DFT results

CaF2 (space group Fm-3m), diffusion of interstitial Br, path: the lowest for long-range travel within one plane, charge -1 by DFT (r2SCAN) (remark: not checked against measurements) => migration barrier 0.32 eV, migration volume (positive if pressure raises the barrier) -6.1 Å³, slope of the migration barrier with tensile biaxial strain in the (001) plane (minimum over orientations) -5 meV/%, slope of the migration barrier with tensile biaxial strain in the (001) plane (maximum over orientations) 76 meV/%, slope of the migration barrier with tensile strain under uniaxial stress along [110] (minimum over orientations) -85 meV/%, slope of the migration barrier with tensile strain under uniaxial stress along [110] (maximum over orientations) 82 meV/%
RuSi (space group Pm-3m), vacancy-mediated Mo diffusion, substitutional on the Si site, paired with V_Si by optB86b-vdW on r2SCAN geometries (remark: not checked against measurements; an upper bound; activation energies built on it missed their lab check) => migration barrier (in all three dimensions) 2.89 eV, top of the highest hop in which the guest moves (above the lowest guest-vacancy pair) 2.11 eV
NiAl (space group Pm-3m), Sb migration by the vacancy mechanism, on Al's site, paired with a vacancy of Al by PBEsol on r2SCAN geometries (remark: not checked against measurements; an upper bound; activation energies built on it missed their lab check) => migration barrier (in all three dimensions) 2.27 eV, top of the highest hop in which the guest moves (above the lowest guest-vacancy pair) 1.68 eV
B2Zr (space group P6/mmm), diffusion of interstitial Os by DFT (r2SCAN) (remark: not checked against measurements) => migration barrier (within the (001) plane) 3.30 eV, upper bound on the migration barrier (in all three dimensions) 3.80 eV, energy of the true interstitial above the lowest form, where it takes a host atom's site 2.69 eV, migration barrier as a true interstitial, never resting on a host atom's site 0.79 eV